Simulation summary

crystal & space group & system & theory & μn (photodiode) [cm²/Vs] & hole drift mobility in the photodiode [cm²/Vs] \\
\hline
Tl2HgS4 & I-42m & wavelength: 940, thickness: 800, diameter: 10, bias: 2.8, gap: HSE06, bands: hse06 & AMSET (on HSE06's bands) & 243.3 & 18.9 \\
BiMg₂BaSb & Pnma, no. 62 & wavelength: 980, thickness: 1000, diameter: 20, bias: 1, gap: HSE06, bands: hse06 & AMSET (on HSE06's bands) & 72.9 & 84.5 \\